{"formula": "AlHTe", "sg": "I4122, #98", "xc": "r²SCAN", "enthalpy of formation [eV atom⁻¹]": -0.21}
{"formula": "LaHSe", "sg": "P-62m, #189", "xc": "GGA-PBE", "enthalpy of formation [eV atom⁻¹]": -1.39}
{"formula": "Fe8Rh3Al", "sg": "Pm, #6", "xc": "r²SCAN", "enthalpy of formation [eV atom⁻¹]": -0.27}
{"formula": "Ra3PtI4", "sg": "P63/m, #176", "xc": "r²SCAN+rVV10", "enthalpy of formation [eV atom⁻¹]": -1.65}
{"formula": "Rb2LiAlF6", "sg": "R-3m, #166", "xc": "r²SCAN+rVV10", "enthalpy of formation [eV atom⁻¹]": -3.52}
{"formula": "Pd2AgAs", "sg": "P4/mmm", "xc": "r²SCAN", "enthalpy of formation [eV atom⁻¹]": -0.17}
{"formula": "Cs4NaInTe4", "sg": "I222", "xc": "GGA-PBE", "enthalpy of formation [eV atom⁻¹]": -0.98}
{"formula": "CaGe", "sg": "Cmcm", "xc": "r²SCAN", "enthalpy of formation [eV atom⁻¹]": -0.76}
{"formula": "RbTaS3", "sg": "P63mc, #186", "xc": "HSEsol", "enthalpy of formation [eV atom⁻¹]": -1.24}
{"formula": "Rh2Se3", "sg": "Pbcn, #60", "xc": "r²SCAN+rVV10", "enthalpy of formation [eV atom⁻¹]": -0.52}
{"formula": "HfTiNi2Si2", "sg": "Pmn21", "xc": "GGA-PBE", "enthalpy of formation [eV atom⁻¹]": -0.86}
{"formula": "Rb3TaMn2As4", "sg": "Cm", "xc": "r²SCAN+rVV10", "enthalpy of formation [eV atom⁻¹]": -0.55}
{"formula": "Cs3NiO2(O2)", "sg": "P-1, #2", "xc": "r²SCAN+U", "enthalpy of formation [eV atom⁻¹]": -1.18}
{"formula": "LiLaAl2B6", "sg": "I4/mmm, #139", "xc": "GGA-PBE", "enthalpy of formation [eV atom⁻¹]": -0.32}
{"formula": "Cs4KGdS4", "sg": "I-4, #82", "xc": "GGA-PBE", "enthalpy of formation [eV atom⁻¹]": -1.32}
{"formula": "K3MnThCl9", "sg": "R-3", "xc": "r²SCAN+U+rVV10", "enthalpy of formation [eV atom⁻¹]": -2.19}